- ZrVW (No. 74): DFT (r2SCAN) states at the Fermi level 1.17 per eV per atom
- Ba<sub>2</sub>Cu<sub>3</sub>AlGe<sub>4</sub> (No. 115): DFT (r2SCAN) states at the Fermi level 0.39 per eV per atom
- La<sub>6</sub>Zn<sub>5</sub>Si (No. 65): DFT (r2SCAN) states at the Fermi level 0.83 per eV per atom
- HfZr<sub>2</sub>Ir<sub>3</sub> (No. 71): DFT (r2SCAN) states at the Fermi level 0.30 per eV per atom